Computed values

With r2SCAN+rVV10, we obtain for Ag₄BC [P4/mmm, No. 123] (remark: doubtful: it includes the strain energy of another functional's geometry) a formation energy referenced to the Fm3̄m phases of Ag₂B and Ag₂C of -4.010 meV/atom.